Computed values

Co2AgCu3 (P4/mmm, no. 123); GGA-PBEsol (remark: doubtful: the cell is unstable against strain in DFT); shear modulus (Hill average) 58.80 GPa; Young's modulus (Hill average) 158.3 GPa; elastic constant C11 282.9 GPa; elastic constant C12 100.8 GPa; elastic constant C13 148.7 GPa; elastic constant C33 192.8 GPa
Nb8Pd (Fmmm, no. 69); GGA-PBEsol; lowest optical phonon at the zone centre (negative if imaginary) 117.2 cm⁻¹
Ti6O (P-31m, no. 162), +1% uniaxial strain along [0001]; r²SCAN; density of states within about 0.2 eV of the Fermi level 0.705 states/eV per atom; energy relative to the unstrained cell 1.287 meV/atom; uniaxial stress, positive in tension 2.472 GPa
Ba2Ca2ZnCd (Amm2, no. 38); DFT-LDA (remark: doubtful: it relaxed to a cell whose proportions differ from the given one's by over 8%); volume 33 Å³/atom
MoNi9Sb2 (P4/mmm, no. 123); GGA-PBEsol; calculated band gap 0.0 eV
HfTaSeTe3 (Pm, no. 6), +2% biaxial strain in the (001) plane; N12; density of states within about 0.2 eV of the Fermi level 0.499 states/eV per atom
BaSeCl (C2/m); HSE; formation energy -2.1 eV/atom
Si (C2/m), +3.6% biaxial strain in the (010) plane; rSCAN; hole mass (harmonic mean over directions) 0.256 m_e; vs expt.: unstrained Si (Fd-3m): hole mass = 0.5 m_e (density-of-states)